At the r²SCAN + T-matrix and Boltzmann transport level, V on Zn's site in ZnInGaO4 in R3m (ordered model, charge +3, no free-carrier scattering, 1e20 defects/cm³, 300 K, relaxation-time approximation) (remark: this method missed its lab check on dopants that give free carriers; the defect's scattering is probably a little low; the real, disordered material conducts heat much less well) shows a phonon MFP at 50% thermal conductivity accumulation of 250 nm.